Q: What does DFT (r2SCAN) give for CaNi2SiAs (I4mm, #107)?
A: The width of the hyperbolic region is 0.00 eV and the mean imaginary part of the interband dielectric function from 800 to 2500 nm is 24.

Q: What does DFT (r2SCAN) give for SrCu4Al8 (I4/mmm)?
A: The width of the hyperbolic region is 0.00 eV and the mean imaginary part of the interband dielectric function from 800 to 2500 nm is 50.

Task: estimate the DFT (r2SCAN) result for La6In5Bi (Immm).
Answer: width of the hyperbolic region 0.00 eV and mean imaginary part of the interband dielectric function from 800 to 2500 nm 32

Task: estimate the DFT (r2SCAN) result for ordered Zr0.5Ti0.5Nb2 (P2/m, #10).
Answer: width of the hyperbolic region 0.00 eV and mean imaginary part of the interband dielectric function from 800 to 2500 nm 57

Task: estimate the DFT (r2SCAN) result for La3Zn2Ga (Cmmm).
Answer: width of the hyperbolic region 0.00 eV and mean imaginary part of the interband dielectric function from 800 to 2500 nm 34

Q: What does DFT (r2SCAN) give for Y3MgAg3In2 (Amm2, #38)?
A: The width of the hyperbolic region is 0.00 eV and the mean imaginary part of the interband dielectric function from 800 to 2500 nm is 32.

Task: estimate the DFT (r2SCAN) result for Ca4PdAu (P4/mmm, #123).
Answer: width of the hyperbolic region 0.00 eV and mean imaginary part of the interband dielectric function from 800 to 2500 nm 29

Task: estimate the DFT (r2SCAN) result for MgGa4Al4 (I4/mmm, #139).
Answer: width of the hyperbolic region 0.00 eV and mean imaginary part of the interband dielectric function from 800 to 2500 nm 90

Task: estimate the DFT (r2SCAN) result for CaAg7Al5 (Imm2, #44).
Answer: width of the hyperbolic region 0.00 eV and mean imaginary part of the interband dielectric function from 800 to 2500 nm 53

Task: estimate the DFT (r2SCAN) result for Pt3AuO6 (Cmmm, #65).
Answer: width of the hyperbolic region 0.27 eV and mean imaginary part of the interband dielectric function from 800 to 2500 nm 3.1

Q: What does r2SCAN+U+rVV10 give for MnIrBr6 (P-31m)?
A: The width of the hyperbolic region is 0.00 eV and the mean imaginary part of the interband dielectric function from 800 to 2500 nm is 2.6.

Q: What does DFT (r2SCAN) give for Y4NiIr3 (Pmmm)?
A: The width of the hyperbolic region is 0.00 eV and the mean imaginary part of the interband dielectric function from 800 to 2500 nm is 40.

Task: estimate the DFT (r2SCAN) result for LaPt2Zn5 (Immm, #71).
Answer: width of the hyperbolic region 0.00 eV and mean imaginary part of the interband dielectric function from 800 to 2500 nm 50

Q: What does DFT (r2SCAN) give for Cr2Co3Ni3 (Pmmm)?
A: The width of the hyperbolic region is 0.00 eV and the mean imaginary part of the interband dielectric function from 800 to 2500 nm is 48.

Task: estimate the DFT (r2SCAN) result for Ca4Pd3Si (Pmm2, #25).
Answer: width of the hyperbolic region 0.11 eV and mean imaginary part of the interband dielectric function from 800 to 2500 nm 29

Task: estimate the DFT (r2SCAN) result for Sr2Zn15Ga2 (R-3m).
Answer: width of the hyperbolic region 0.00 eV and mean imaginary part of the interband dielectric function from 800 to 2500 nm 67

Q: What does DFT (r2SCAN) give for Zr6PtSi2 (P-62m, #189)?
A: The width of the hyperbolic region is 0.00 eV and the mean imaginary part of the interband dielectric function from 800 to 2500 nm is 38.

Q: What does DFT (r2SCAN) give for Ca2Rh4Ge3Sb (P-4m2, #115)?
A: The width of the hyperbolic region is 0.00 eV and the mean imaginary part of the interband dielectric function from 800 to 2500 nm is 39.

Q: What does DFT (r2SCAN) give for Y6Ni2Ag (Immm, #71)?
A: The width of the hyperbolic region is 0.00 eV and the mean imaginary part of the interband dielectric function from 800 to 2500 nm is 38.

Q: What does DFT (r2SCAN) give for V2Rh3Pd (Cmmm, #65)?
A: The width of the hyperbolic region is 0.00 eV and the mean imaginary part of the interband dielectric function from 800 to 2500 nm is 70.

Task: estimate the DFT (r2SCAN) result for La2In5Sn (Pbam).
Answer: width of the hyperbolic region 0.00 eV and mean imaginary part of the interband dielectric function from 800 to 2500 nm 39

Q: What does DFT (r2SCAN) give for Ca2PdGa5 (Cmcm, #63)?
A: The width of the hyperbolic region is 0.00 eV and the mean imaginary part of the interband dielectric function from 800 to 2500 nm is 47.

Task: estimate the DFT (r2SCAN) result for La2Pd4AlGe3 (P-4m2).
Answer: width of the hyperbolic region 0.00 eV and mean imaginary part of the interband dielectric function from 800 to 2500 nm 31

Q: What does DFT (r2SCAN) give for VWMo (Amm2, #38)?
A: The width of the hyperbolic region is 0.00 eV and the mean imaginary part of the interband dielectric function from 800 to 2500 nm is 45.